First-principles data

When monoclinic ZnMnP$_2$O$_7$ (C2) is calculated with r2SCAN meta-GGA, the cell volume per atom is 11 Å³/atom.
We ran PET-OMat-S (machine-learned potential) on rhombohedral Zn$_2$HgMg$_2$Se$_5$ (R3m) and found that its formation energy per atom is -0.8 eV per atom.
When CaInAlTe4 (P4/nbm) is calculated with MACE-MPA-0 (machine-learned potential), the K$_0$ is 23 GPa.
We ran DFT (PBEsol) on LiTaOsSi (F-43m) and found that its cell volume per atom is 14 Å³/atom.